TiN (Fm-3m), Cl trapped at a vacancy of N; DFT-r2SCAN (remark: not checked against measurements; the small cell strains the interstitial, raising its energy); log₁₀(N_vac/N_host) for a trapped Cl fraction of 0.5 at T = 100 °C: -94.0; log₁₀(N_vac/N_host) for a trapped Cl fraction of 0.5 at T = 400 °C: -51.7; log₁₀(N_vac/N_host) for a trapped Cl fraction of 0.5 at T = 800 °C: -32.1
Al3Ti (I4/mmm, #139), Cl bound to the Al vacancy, the lowest of the inequivalent Al sites; r2SCAN+rVV10 on rescaled r2SCAN geometries (remark: not checked against measurements); log₁₀(N_vac/N_host) for a trapped Cl fraction of 0.5 at T = 100 °C: -68.6; log₁₀(N_vac/N_host) for a trapped Cl fraction of 0.5 at T = 400 °C: -38.2; log₁₀(N_vac/N_host) for a trapped Cl fraction of 0.5 at T = 800 °C: -24.2